r²SCAN+rVV10 run on GeH4 on an a-Si3N4 slab with 4.3 NH2 and 4.3 NH per nm², coverage 0.86 × 10¹⁴ cm⁻², molecular state (remark: one small patch, and a learned potential made the glass; the surface is metastable, as it has a lower form) finished: minimum nonbonded Ge(ads)···N(surf) distance = 3.11 Å, largest change in Ge–H bond distance upon adsorption = 0.019 Å